DFT results

Li3B2C6 (P6/mmm) was studied in r2SCAN, where its E_f equals -0.25 eV atom⁻¹.
Within r2SCAN, SrCuSi (P63/mmc) is found to have an E_f of -0.38 eV atom⁻¹.
Within r2SCAN, CaNbPd6 (Fm-3m) is found to have an E_f of -0.51 eV atom⁻¹.
Within HSEsol, Be5Sb2SiTe4 (P-4m2) is found to have an E_f of -0.32 eV atom⁻¹.
Within LDA, Ba7PbBe4Ti7O26 (Cm) is found to have an E_f of -3.29 eV atom⁻¹.
YTiNbO6 (Pna21) was studied in r2SCAN, where its E_f equals -3.41 eV atom⁻¹.
Within r2SCAN, Ta5Ru3 (R-3m) is found to have an E_f of -0.35 eV atom⁻¹.
SrCuZnAl3 (P-6m2) was studied in PBEsol, where its E_f equals -0.26 eV atom⁻¹.
Within r2SCAN+rVV10, In2Se2S (P61) is found to have an E_f of -0.69 eV atom⁻¹.
Within PBEsol, WC (Fm-3m) is found to have an E_f of 0.22 eV atom⁻¹. As measured, WC (P-6m2) has a formation enthalpy of -38 kJ/mol (298 K).
Mg2ZrTa2O9 (R-3c) was studied in HSE06, where its E_f equals -3.04 eV atom⁻¹.
tetragonal scheelite BiVO4 (I41/a) was studied in r2SCAN+D4, where its E_f equals -2.17 eV atom⁻¹.